Rb4PdSi2O7 (space group P-1) by DFT (r2SCAN) → shortest Si–O distance 1.59 Å, shortest Pd–O distance 2.05 Å, shortest Rb–O distance 2.80 Å
BiHgSbS4 (space group C2/m) by r²SCAN+rVV10 → shortest Hg–S distance 2.36 Å, shortest Sb–S distance 2.49 Å, shortest Bi–S distance 2.62 Å
Sr2MgPt3Sb4 (space group P-4m2) by DFT (r2SCAN) → shortest Pt–Sb distance 2.66 Å, shortest Mg–Sb distance 2.81 Å, shortest Sr–Sb distance 3.52 Å
Ca2Pd4AlSi3 (space group P-4m2) by DFT (r2SCAN) → shortest Pd–Si distance 2.42 Å, shortest Pd–Al distance 2.50 Å, shortest Ca–Pd distance 3.17 Å
Fe15GaGe4 (space group P4/mmm) by DFT (r2SCAN) → NN Fe–Fe separation 2.58 Å, shortest Fe–Ga distance 2.58 Å, shortest Fe–Ge distance 2.58 Å
Ca2Rh3PdGa4 (space group P-4m2) by DFT (r2SCAN) → shortest Rh–Ga distance 2.45 Å, shortest Pd–Ga distance 2.49 Å, shortest Ca–Ga distance 3.22 Å
TiNbGaAl (space group Pmmm) by DFT (r2SCAN) → shortest Ga–Al distance 2.80 Å, shortest Ti–Nb distance 2.80 Å
VMnGa (space group I4mm) by DFT (r2SCAN) → shortest V–Mn distance 2.63 Å, shortest Mn–Ga distance 2.66 Å